When InGaAl4P6 in P1, No. 1 is calculated with DFT (r2SCAN), the E_form is -0.64 eV atom⁻¹.

When Ti3Fe2Al in P4/mmm, No. 123 is calculated with BEEF-vdW, the DOS near EF (about ±0.4 eV) is 0.854 states/eV per atom.

We ran hybrid DFT (HSE06) on LaInPo2(110) in Amm2, No. 38 (d_slab = 9.7 Å) and found that its average distance from each atom to its closest neighbor is 3.094 angstrom, its slab thickness between the outermost nuclei is 8.350 angstrom and its shortest interatomic contact is 2.938 angstrom.

When Nb substituting for Zr (8-fold site) in Zr5Pt3 in P63/mcm (1 in 20) is calculated with MS-PBEl (remark: doubtful: it includes the strain energy of another functional's geometry), the substitutional energy is 0.23 eV.

We ran DFT (r2SCAN) on a neutral missing Si atom (VSi) (next to 1 Pd, 6 Ru and 2 Zr) in Zr2Ru3PdSi3 in Amm2, No. 38 (periodic cell with 36 atoms) and found that its average outward breathing displacement of the defect's nearest neighbours is -0.116 angstrom and its max. displacement of host atoms is 0.457 angstrom.

When Ca4CuAg3Te4F4 in I-42m, No. 121 is calculated with SOGGA11-X (remark: doubtful: it includes the strain energy of another functional's geometry), the ΔE_mix vs. P4/nmm CaCuTeF and P4/nmm CaAgTeF is 9.508 meV per atom.

When Hf8C3N3S2 in P-3m1 is calculated with DFT (r2SCAN), the DOS near EF (about ±0.4 eV) is 0.275 states/eV per atom.

When a Sn-for-Mg substitution (SnMg) in MgTiGa2 in P4/mmm, No. 123 (1/8 substitution) is calculated with MS-B86bl, the DOS near EF (about ±0.4 eV) is 0.443 states/eV per atom.